Computed values

Li atom inserted into amorphous TaC, initially placed in the largest voids and relaxed, averaged over sites; DFT (r2SCAN) (remark: this method missed its lab check; a learned potential made the glass; the glass settled further at some sites; single hops understate the barrier to diffusion); barrier of the easiest single hop 1.66 eV
Be atom inserted into amorphous Ru50Ta50, initially placed in the largest voids and relaxed, averaged over sites; PBEsol on r2SCAN geometries (remark: the same calculation in r2SCAN missed its lab check; a learned potential made the glass; single hops understate the barrier to diffusion); barrier of the easiest single hop 1.26 eV
W atom inserted into amorphous Ni50Zr50, initially placed in the largest voids and relaxed, averaged over sites; PBEsol on r2SCAN geometries (remark: the same calculation in r2SCAN missed its lab check; a learned potential made the glass; single hops understate the barrier to diffusion); barrier of the easiest single hop 1.24 eV
Re atom inserted into amorphous TaB2, initially placed in the largest voids and relaxed, averaged over sites; PBEsol on r2SCAN geometries (remark: the same calculation in r2SCAN missed its lab check; a learned potential made the glass; the glass settled further at some sites; other atoms move most in some hops; single hops understate the barrier to diffusion); barrier of the easiest single hop 2.82 eV; solution energy at the easiest hop's saddle (against bulk Re) 2.84 eV